First-principles data

the aqueous cleavage of the Si-O bond of Si(OH)2F-OSi(OH)3 (a cluster model of SiO2) by H3PO4 (3 further explicit waters, etchant at 1 mol/L, associative path) was studied in ωB97M-V/SMD//B3LYP-D4 (remark: this method missed its lab check), where its Gibbs free energy of the product complex relative to the separated reactants at 25 °C equals 31.7 kJ mol⁻¹. Within ωB97M-V/SMD//B3LYP-D4, the aqueous cleavage of the Si-Si bond of Si(SiH3)(OH)2-SiH3 (a cluster model of silicon) by F⁻ (no further explicit waters, etchant at 1 mol/L, associative path) (remark: this method missed its lab check; with so few waters the separated reactants lie too high, so the etchant seems too reactive) is found to have a Gibbs free energy of the product complex relative to the separated reactants at 25 °C of -145.0 kJ mol⁻¹. Ge-O bond breaking by acid hydrolysis (H3O⁺, aqueous) in the Ge(OH)3-OGe(OH)3 cluster model of GeO2 (1 additional explicit water molecule(s), etchant 1 mol/L, associative pathway) was studied in ωB97M-V/C-PCM//B3LYP-D4 (remark: this method missed its lab check; with so few waters the separated reactants lie too high, so the etchant seems too reactive), where its Gibbs free energy of the product complex relative to the separated reactants at 25 °C equals 34.4 kJ mol⁻¹. the aqueous cleavage of the Si-As bond of SiF3-AsH2 (a cluster model of arsenic-doped silicon) by HF (3 additional explicit H₂O, etchant at 1 mol L⁻¹, associative reaction path) was studied in ωB97M-V/SMD//B3LYP-D4 (remark: this method missed its lab check; a structure keeps a stray imaginary mode), where its Gibbs free energy of the product complex relative to the separated reactants at 25 °C equals -69.7 kJ mol⁻¹. Within ωB97M-V/SMD//B3LYP-D4, Si–Si bond scission by HF2⁻ in water for the silicon model cluster SiH(SiH3)2–SiH3 (2 additional explicit H₂O, etchant at 1 mol L⁻¹, associative reaction path) (remark: this method missed its lab check) is found to have a Gibbs free energy of the product complex relative to the separated reactants at 25 °C of -60.1 kJ mol⁻¹. Within r2SCAN-D4/SMD//B3LYP-D4, the rupture of the Si–Si bond in SiF3-SiH3 (a cluster representing silicon) by hydrolysis in aqueous medium with NH3 as promoter (3 additional explicit H₂O, etchant at 1 mol L⁻¹, associative reaction path) (remark: this method missed its lab check) is found to have a Gibbs free energy of the product complex relative to the separated reactants at 25 °C of -147.3 kJ mol⁻¹. Within ωB97M-V/C-PCM//B3LYP-D4, the aqueous cleavage of the Ti-N bond of Ti(OH)3-NHTi(OH)3 (a cluster model of the oxidised surface of a nitride of Ti) by two HF (via initial addition of the incoming ligand to the metal, 1 M etchant as a preformed complex, 3 added explicit waters) (remark: this method missed its lab check; includes the metal's uptake of water; the metal may hold too few waters; forms with a further bridge, which can be much lower, were left out) is found to have a Gibbs free energy of the product complex relative to the separated reactants at 25 °C of -197.5 kJ mol⁻¹. Within ωB97M-V/SMD//B3LYP-D4, aqueous Si–N hydrolysis of the SiF3-NHSi(OH)3 cluster model of SiN_x with water as the attacking species (in neat water with 3 additional explicit waters, associative route) (remark: this method missed its lab check) is found to have a Gibbs free energy of the product complex relative to the separated reactants at 25 °C of -49.0 kJ mol⁻¹. Within DLPNO-CCSD(T)/CBS//B3LYP-D4 plus ωB97M-V/SMD solvation, Si-Si bond cleavage in SiH(SiH3)2-SiH3 (a cluster model of silicon) by F⁻ in aqueous solution (4 additional explicit H₂O, etchant at 1 mol L⁻¹, associative reaction path) (remark: this method missed its lab check) is found to have a Gibbs free energy of the product complex relative to the separated reactants at 25 °C of -6.8 kJ mol⁻¹. Within ωB97M-V/SMD//B3LYP-D4, the acid-hydrolytic rupture of the Si–N linkage of SiF3-N(SiH3)2 (a molecular model of silicon nitride) by H3O⁺ in aqueous media (4 additional explicit H₂O, etchant at 1 mol L⁻¹, associative reaction path) (remark: this method missed its lab check; probably too high, as the hydronium must stay beside the bond) is found to have a Gibbs free energy of the product complex relative to the separated reactants at 25 °C of -8.3 kJ mol⁻¹. the aqueous cleavage of the W-O bond of WO2(OH)-OWO2OH (a cluster model of WO3) by F⁻ (4 further explicit waters, etchant at 1 mol/L, a path on which the metal first binds the new group) was studied in ωB97M-V/C-PCM//B3LYP-D4 (remark: this method missed its lab check; includes the metal's uptake of water; the metal may hold too few waters; forms with a further bridge, which can be much lower, were left out), where its Gibbs free energy of the product complex relative to the separated reactants at 25 °C equals -103.4 kJ mol⁻¹. Within PBE0-D3(BJ)/SMD//B3LYP-D4, aqueous-phase In–O bond scission in the In2O3 cluster model In(OH)2(H2O)-OIn(OH)2(H2O) by CH3COOH (extra explicit waters: 3, etchant: 1 M, path: new group binds to the metal first) (remark: this method missed its lab check; includes the metal's uptake of water; the metal may hold too few waters; forms with a further bridge, which can be much lower, were left out) is found to have a Gibbs free energy of the product complex relative to the separated reactants at 25 °C of -55.5 kJ mol⁻¹.